First-principles data

Calculations on Zn substituting for Nb in Nb3S4 [P63/m] (1 in 12) with SOGGA yield a density of states within about 0.4 eV of the Fermi level of 0.381 states/eV per atom. Calculations on Rb₂CaSn₂Se₄ [#12] with BEEF-vdW yield a mean electron mass of 0.35 electron masses. Calculations on the (100) surface of ScMnPt2 [I4/mmm] (8.2 Å film) with hybrid DFT (HSE06) yield a density of states within about 0.2 eV of the Fermi level of 0.422 states/eV per atom, a spin polarisation near the Fermi level of -3.46 % and a largest spin moment on one atom of 4.648 μB. Calculations on a two-dimensional (2D) nanosheet of PbZnTe₂ [#156] (1L) with DFT (LDA) (remark: doubtful) yield an electron affinity of 4.62 eV. Calculations on TlPb₁₁Sn₄S₈Se₈ [#2] with r2SCAN+rVV10 yield a calculated widest gap near the Fermi level of 0.303 eV and a calculated gap between filled and empty levels of 0.000 eV. With WC, we obtain for the Te(Sb) defect (site 3 of 3) in ordered AlAs₀.₆₂₅Sb₀.₃₇₅ [#1] (sublattice concentration 1/6) (remark: doubtful: it includes the strain energy of another functional's geometry) a substitution energy of 0.36 eV. Calculations on the Zn(Al) defect (8-fold site) in Rh₃CoAl₄ [#123] (sublattice concentration 1/16) with DFT (PBEsol) yield a lattice constant a of 2.942 Å, a lattice constant c of 11.72 Å, a mean distance from the doped site to its 8 nearest neighbours of 2.576 Å and a change in volume per atom of -0.033 %. With DFT (LDA), we obtain for WMn2Ga [Fm-3m] a density of states within about 0.2 eV of the Fermi level of 0.907 states/eV per atom, a mean Fermi velocity of 2.109 10⁵ m/s, a spin polarisation near the Fermi level of -44.21 % and a largest spin moment on one atom of 0.455 μB. Calculations on the (112̄0) In₂Ga₂PSb₃ surface [#166] (7.9 Å thick layer) with hybrid DFT (HSE06) yield a calculated band gap of 0.00 eV. Calculations on the v(F)⁰ defect (site 1 of 2) in Fr₂AsOF₅ [#107] (36-atom supercell, referenced to the pure elements) with DFT (r2SCAN) yield a defect formation energy of 4.23 eV. Calculations on C15 TiCo2 [Fd-3m] with TASK yield a density of states within about 0.4 eV of the Fermi level of 1.270 states/eV per atom. Calculations on the Ga(B) defect in Mg₂Ir₅B₂Ge [#127] (sublattice concentration 1/8) with r2SCAN+D3(BJ)-ATM yield a density of states within about 0.4 eV of the Fermi level of 0.165 states/eV per atom. Calculations on LaWN₂ [#12] with HISS yield a calculated band gap of 0.00 eV. Calculations on the Mg(Ti) defect (site 1 of 6) in Magnéli phase Ti₅O₉ (sublattice concentration 1/10) with DFT (r2SCAN) yield a density of states within about 0.4 eV of the Fermi level of 0.363 states/eV per atom, a spin polarisation near the Fermi level of 45.59 %, a net spin moment of the cell of 1.998 μB and a largest spin moment on one atom of 0.348 μB. With DFT (LDA), we obtain for the (010) surface of Cu3BiSe4 [Pmn21] (13.7 Å film) a density of states within about 0.2 eV of the Fermi level of 0.733 states/eV per atom. With hybrid DFT (HSE06), we obtain for the F(O) defect (next to 5 Ba and 1 La) in Ba₄LaO₅ [#79] (sublattice concentration 1/15) a density of states within about 0.4 eV of the Fermi level of 0.215 states/eV per atom. With DFT (r2SCAN), we obtain for the Hg(Ag) defect in CsRb₂Ag₃Bi₂ [#166] (sublattice concentration 1/12) (remark: doubtful: the k-mesh, or the interpolation on it, may be too coarse) a substitution energy of 0.29 eV. With PBEsol+DMFT, we obtain for Mg₂VO₃ [#71] a largest lasting moment of a d shell in the paramagnet of 2.905 μB and a largest instantaneous moment of a d shell of 2.982 μB. Calculations on the (100) Pt₂Sn surface [#139] (9.8 Å thick layer) with MS-PBEl yield a density of states within about 0.2 eV of the Fermi level of 0.437 states/eV per atom. Calculations on the Co(N)⁰ defect in Y₂CoNiB₂N₂ [#115] (cell size N_atoms = 32) with PBEsol+DMFT yield a largest lasting moment of a d shell in the paramagnet of 0.128 μB and a largest instantaneous moment of a d shell of 1.419 μB. With DFT (PBEsol), we obtain for the (110) zircon-type DyVO₄ surface (5.0 Å thick layer) a largest spin moment on one atom of 4.810 μB. With DFT (PBEsol), we obtain for Al5Ga3N4P4 [P1] (remark: doubtful: it relaxed to a cell whose proportions differ from the given one's by over 8%) a volume of 15.0 Å³ per atom. Calculations on the v(Ge)⁰ defect (site 2 of 2) in Ge₄HfSnO₈ [#10] (42-atom supercell, referenced to the pure elements) with PET-OMat-S (machine-learned potential) yield a defect formation energy of 1.61 eV. With r2SCAN-L, we obtain for the Zr(Hf) defect in B1 HfN (sublattice concentration 1/27) (remark: doubtful: it includes the strain energy of another functional's geometry) a substitution energy of -0.08 eV.